Simulation summary

rev-vdW-DF2//r²SCAN+rVV10 predicts that the etch step COF2(g) → COF (on 1 P) + F (on 1 Ga) (COF2 breaking its C-F bond) on clean GaP(110) slab (1.25 nm² surface cell) (remark: not checked against measurements; the path starts from an adduct; the saddle covers only a later part of the step) has an E(TS) − E(adsorbed state) of 0.05 eV, an energy of the TS referenced to the separated reactants of -0.62 eV and an overall barrier (largest rise from any state to a later one) of 0.05 eV. r²SCAN+rVV10 gives a 2% biaxially compression-strained free-standing 2H-WS2 monolayer carrying a single F adatom (remark: not checked against measurements) a binding energy of the free neutral atom to the sheet (positive if bound) of 1.30 eV. DFT-HSE06 predicts that As at an interstitial site in zinc blende ZnS (F-43m, cubic) (minimum-energy geometry along the jump path) (remark: a rival form or path lies close; not checked against measurements) has a relaxation volume (charge state -1, electron reservoir at the VBM) of 31.2 Å^3 and a V_rel (q = -1, EF = CBM) of 21.1 Å^3. r²SCAN on HSE06 geometries predicts that Al at the Si position adjacent to Be at the Si position in 4H-SiC (4H polytype, charge 0, spin 1/2, on the hexagonal site of Si and the quasi-cubic site of Si, about Cs symmetry, nucleus: C with 1 Be at 1.74 Å, 2 Si at 1.85 Å and 1 Al at 2.08 Å, 3.05 Å from the atom with the most spin) (remark: the ground state is unsure; may be spin-contaminated) has a local spin population from Voronoi analysis of 0.035 electrons. DFT (LDA) gives HfO2 in its antipolar Pbca polymorph with 12.5% of the cation sites occupied by Y, 3.12% O vacancies for compensation and a layered dopant arrangement filling adjacent cation planes in turn normal to the polar phase's c direction (Hf28Y4O62 periodic cell, no epitaxial constraint, relaxed lattice) a smallest of the three pseudocubic lattice parameters of 4.999 Å, an intermediate edge length of the pseudocubic cell of 5.052 Å and a largest of the three pseudocubic cell lengths of 5.172 Å. HSE06 ΔSCF on r²SCAN geometries predicts that an O atom (neighbours Ga at 1.94 Å (which has 3 O), In at 2.05 Å (4 O), In at 2.30 Å (6 O), In at 2.33 Å (6 O); 3.17 Å from the defect) at an O vacancy holding one H (charge -1; as H on metal; the missing O was bonded to 2 In, 1 Ga and 1 Zn; nearest metals In at 1.7 Å, Ga at 1.8 Å, Zn at 2.3 Å, In at 2.5 Å and Zn at 3.8 Å) in amorphous 4:1:1 indium-gallium-zinc oxide (remark: not checked against measurements; a learned potential made the glass; metals trap two of the electrons, and in HSE06 such forms are almost never as stable as charge +1; without the cell's charged background, about 0.2 eV higher per unit of positive charge) has an O 1s chemical shift in binding energy, referenced to the average of all O sites in the defect-free film of 0.23 eV. HSE06-D3(BJ)//r²SCAN+rVV10 gives the reaction Cd(CO)* + CO(g) → Cd(CO)2* at a top Cd atom (originally bonded to 7 F) on (111) surface of CdF2 (1.50 nm² surface cell) (remark: not checked against measurements; a state may be metastable) a ΔE_uptake of the ligand of 1.85 eV. DFT-r2SCAN gives the (11-20) surface of SiO2 (P3121) (α-quartz structure, 17.2 Å slab, relaxed in the 1×1 cell, a corrugated cut whose sides interlock by 1.41 Å, with O outermost on both sides, on one of the slab's two faces, for the outermost O atom) (remark: may depend on the slab's thickness; the slab may have begun to change phase, so it may depend on the thickness; the clean faces are a reconstruction, which may need heat to form) a Δz from the ideal bulk site (positive outward, lowest of 2 distinct values) of -1.23 Å, an outward displacement from the bulk site, higher of its 2 distinct values of -0.76 Å, a lateral displacement from the bulk site, lower of 2 distinct values of 1.77 Å, a lateral relaxation from the bulk lattice site (higher of 2 distinct values) of 2.23 Å, a net Bader charge, the lower of its 2 different values of -1.60 e and a net Bader charge, the higher of its 2 different values of -1.59 e. PBEsol on rescaled r²SCAN geometries gives C at an interstitial site in Ta2N (P-31m, trigonal) (preferred site, C from CH4 with H2 evolution) (remark: not checked against measurements; the lowest interstitial has a host atom off its site, which may take a high barrier to reach; in the undisturbed crystal it would dissolve less, bind to vacancies more strongly and perhaps move faster) a solution energy without ZPE correction of 0.99 eV and an E_sol incl. r2SCAN ZPE of 0.46 eV. PBE0-D3(BJ) on r²SCAN+rVV10 geometries gives the reaction Si-O + NH3 → Si-NH2 + H-O of one molecule with one Si-O bond in Y2Si2O7 glass (a single typical 1.67 Å bond between the attacked Si (bound to 4 O) and the leaving O (bound to 2 Si, bond angle 123°)) (remark: barely checked against measurements; a learned potential made the glass; other bonds change too; probably about 0.2 eV too low, to judge by coupled cluster on molecules; the search is unsure in glasses with a metal) a transition state energy ETS (referenced to the free gas and pristine glass) of 2.60 eV. r²SCAN+rVV10 gives a short-circuited TiN(111)/HfO2(001)/TiN(111) capacitor with a polar Pca2_1 film and Ti-terminated electrodes (8 cation planes thick, rock-salt TiN strained to fit the film, abrupt single-domain model, polarization counted from cubic fluorite, with 1/2 O removed for each outermost cation at its top interface, polarized toward the top interface, at the interface that the polarization points away from) (remark: not checked against measurements) a surface density of contacts between the film's O and the electrode's Ti of 22.9 per nm², a shortest contact distance between film O and electrode Ti atoms of 2.06 Å, an average O(film)–Ti(electrode) contact distance of 2.16 Å, a surface density of contacts between the film's Hf and the electrode's Ti of 28.0 per nm², a shortest contact distance between film Hf and electrode Ti atoms of 2.90 Å and an average Hf(film)–Ti(electrode) contact distance of 3.44 Å. DFT-r2SCAN gives polar Pca2₁ Hf0.5Zr0.5O2 with cation-site fractions of 12.5% Y and 6.25% Mo (mechanically free, single SQS configuration Hf13Zr13Y4Mo2O64, uniform polarization flip, spacer layers turn polar and polar layers turn into spacers) (remark: not checked against measurements) an energy barrier to polarisation reversal, ΔEb of 22.1 meV per formula unit, an energy difference between the reversed and initial states at fixed dopant positions of 4.0 meV per formula unit and a Ps = ΔP/2 along the c axis of 43.8 μC cm⁻². DFT-HSE06 gives In at the Al position adjacent to an Al monovacancy in zinc blende AlAs (F-43m, cubic) (minimum-energy geometry along the jump path) (remark: a rival form or path lies close; not checked against measurements) a relaxation volume (charge state -3, electron reservoir at the VBM) of -0.6 Å^3 and a V_rel (q = -3, EF = CBM) of 9.7 Å^3. PBEsol ΔSCF on HSE06 geometries predicts that a Ga atom (bonded to 4 O at 1.82 to 1.87 Å; 1.8 Å from the defect's centre; 2.5 Å into the amorphous InGaZnO4 from the interface) at an O vacancy (charge +2; 3.9 Å into the amorphous InGaZnO4 from the interface) in a stack of amorphous Al2O3 on amorphous InGaZnO4 (remark: atoms' shifts narrowly missed their lab check; one small model of the interface; includes a wider rearrangement of the stack; an unsure alignment) has a Ga 2p BE shift vs. the same atom without the defect of 0.00 eV, an initial-state Ga 2p binding energy shift relative to the same atom in the defect-free structure of 0.02 eV and a core-hole screening contribution to the Ga 2p shift with respect to the same atom in the absence of the defect of -0.02 eV. HSE06 ΔSCF on r²SCAN+rVV10 geometries gives an O atom (bonded to C, and to Hf of the surface) of intact adsorbed CF3COOH on fluorinated monoclinic HfO2(-111) surface (18.3 F/nm²) (surface coverage 0.76 nm⁻²) (remark: not checked against measurements; the surface is metastable, as it has a lower form; a bond of the surface opens) an O 1s core-level shift (CLS) from the line of O bound to C in gas-phase CF3COOH of 0.45 eV. rev-vdW-DF2 gives CCHCC* → CHCC* + C* on θ-CuAl2(101) (Al/Cu termination) (remark: not checked against measurements; the surface itself rearranges) a reaction energy E_rxn, non-interacting separate adsorbates of -0.06 eV. r²SCAN+rVV10 with PBEsol's Born charges and ε∞ gives In-doped rutile TiO2 with 2 In replacing Ti and 1 O vacancy per 16 formula units (lowest-energy ordering found, stress-free lattice, symmetry P1, ideal rutile axes chosen so that a ≤ b, single domain, mechanically clamped response at 0 K) (remark: this method missed its lab check; the rutile cell can't hold a distortion that may lower it; undoped rutile TiO2 comes out much too soft) an effective k value along c over ±1 MV/cm of 142, a change in c-axis polarization on applying 1 MV/cm along c with the stiffer polarity of 12.23 μC cm⁻², an energy storage density at 1 MV/cm in the stiffer direction along the c axis of 5.91 J/cm³, a polarization change ΔP from 0 to 1 MV/cm along the softer of the ±c directions of 12.77 μC cm⁻² and a stored energy density at 1 MV/cm along c (softer field polarity) of 6.28 J/cm³. optB88-vdW//rev-vdW-DF2 predicts that the step NH3* + O* → NH2* + OH* on Rh(111) with a preadsorbed O coverage of 9.9 nm⁻² (surface cell area 1.01 nm²) (remark: not checked against measurements; the layer rearranges into a higher form than its reference, and a lower one may exist; the search may have missed a lower arrangement of the layer) has a reaction energy E_rxn, non-interacting separate adsorbates of 0.86 eV. r²SCAN+rVV10 predicts that a surface O atom (bonded to 3 In, and to Mo of the adsorbate; 0.3 Å below the adsorbate-free surface's top heavy atom) beside intact adsorbed MoO2Cl2 on bare bixbyite In2O3(111) (coverage 0.56 per nm²) (remark: at best metastable, as a reacted form is lower) has a shortest O–In bond length of 2.25 Å, a distance from O to its farthest bonded In neighbor of 2.27 Å and a substrate–adsorbate bond distance d(O–Mo) of 1.99 Å. r²SCAN ΔSCF gives Mg at the Al position adjacent to Sr at the La position in rhombohedral perovskite LaAlO3 (charge 0, atom: O with 1 O at 1.54 Å, 1 Al at 1.89 Å, 1 Mg at 2.19 Å, 3 La at 2.57 to 3.06 Å and 1 Sr at 2.85 Å, 2.2 Å from the defect) (remark: such values missed their lab check; less sure, as charge may have moved towards the hole) an O 1s core-level shift relative to the perfect crystal of 2.59 eV and a screening contribution to the O 1s binding-energy shift with respect to the pristine crystal of -0.61 eV. r²SCAN+rVV10 gives the reaction Mn(SCH3)2* → Mn vacancy + Mn(SCH3)2(g) at a top Mn atom (originally bonded to 5 Cl) on (10-14) surface of MnCl2 (1.58 nm² surface cell) (remark: not checked against measurements) a desorption energy of the etching product of 3.51 eV. DFT-r2SCAN gives a Zn atom (bonded to 4 O; 2.75 Å from the defect) at interstitial H (charge +1; as a hydroxyl; nearest metals In at 2.6 Å, In at 2.6 Å, In at 2.7 Å, Zn at 2.8 Å and Zn at 2.9 Å) in amorphous In-Zn oxide (In:Zn = 2:1) (remark: such values missed their lab check; a learned potential made the glass) a ⁶⁷Zn quadrupolar coupling constant C_Q of 19.8 MHz and a quadrupolar asymmetry parameter ηQ of 0.49. r²SCAN+rVV10 predicts that the added Zr atom (originally bonded to 6 F) carrying 1 OiPr (the surface has 1 F fewer) on (100) surface of β-ZrF4 with one ZrF4 unit added (1.54 nm² surface cell) has a Bader charge of the Zr atom of 2.81 e, a total net charge on the ligands (Bader) of -0.50 e, a Δz(Zr), outward positive of -0.38 Å, a shortest zirconium–surface bond length of 2.02 Å and a residual coordination number of the Zr atom to the surface of 5. HSE06 on r²SCAN geometries gives Pb substituting for Ge at the Lomer dislocation in Ge (Fd-3m, cubic) (Burgers vector 1/2⟨110⟩, line along ⟨110⟩, glide plane (001), core structure: 5/7 ring, one defect per 16.1 Å of line) (remark: the same calculation in r2SCAN missed its lab check in Si; an electronic state is unsure; the crystal between the cell's cores is strongly sheared) a defect–dislocation binding energy for q = 0, positive for attraction of 0.96 eV. DD-r²SCAN gives interstitial N in α-Al2O3 (R-3c) (net spin 1 μB at charge +2 and 2 μB at charge +1) (remark: the same atoms are lower as another defect) a double donor level (+2/+1) above Ev of 3.01 eV and a double donor level (+2/+1) below Ec of 7.14 eV. DFT-HSE06 predicts that Ti at the Al position in Al2SbAs (P-4m2, tetragonal) (alloy with ordered site occupancies) (remark: spin-orbit coupling matters here, and is left out; less sure for a partly filled d or f shell; this method missed its lab check) has a donor level (+1/0) above Ev of 0.25 eV, a donor level (+1/0) below Ec of 1.10 eV, an acceptor level (0/-1) above Ev of 1.18 eV and an acceptor level (0/-1) below Ec of 0.16 eV. RPBE at r²SCAN's lattice gives Si at the Sn position in cassiterite (SnO2) (charge 0, D2h symmetry, local vibrational mode: the 2nd highest of 3, mostly of atoms other than the defect's Si, in a phonon gap) (remark: its lab check passed, but had no case like this; may lie within the host's longitudinal optical band) a ν_harm of 410 cm⁻¹. DFT-r2SCAN gives Ni2Si (Pnma, orthorhombic) (structure type Co2Si, b < a < c, shear plane (101), shear direction [010], all other σij = 0) a deformation energy (19.2% strain in shear) of 75.1 meV atom⁻¹ and a deformation energy (21% strain in shear) of 84.4 meV atom⁻¹. LAK on r²SCAN geometries gives an O atom (bonded to 1 In and 2 Ga; 2.83 Å from the defect) (the lower in coupling of 2 such) at interstitial H (charge -1; as H on metal; nearest metals Ga at 1.6 Å, Zn at 2.7 Å, Ga at 3.1 Å, Ga at 3.2 Å and Zn at 3.3 Å) in amorphous 1:4:1 indium-gallium-zinc oxide (remark: such values missed their lab check; a learned potential made the glass; usually not the lowest form at this charge) a ¹⁷O C_Q of 2.71 MHz. DFT-PBEsol gives random substitution of tungsten by sulfur in W (Im-3m, cubic) (defect-to-lattice-site ratio 6.0:100) (remark: not fully relaxed) a typical S–S NN distance of 3.40 Å, a typical dNN(S→W) of 2.42 Å and a typical W–W NN distance of 2.69 Å. BEEF-vdW on rev-vdW-DF2 geometries gives an ordered monolayer of the thiol C6H6S (R-SH → RS* + ½ H2, R = phenyl) on Ir(111) (clean surface) (2-molecule cell, 3.93 molecules/nm²) (remark: this kind of calculation missed its lab check; such changes were mostly too negative) a work-function modification Δϕ due to the coating of -1.72 eV. DFT-r2SCAN predicts that an O monovacancy in rock salt MgO (net spin moment: 0 μB for charge +2, 1 μB for charge +1) has a ΔQ in the one-dimensional configuration coordinate diagram (+2/+1) of 1.39 amu^½ Å and a largest atomic displacement between the +2 and +1 charge states of 0.09 Å.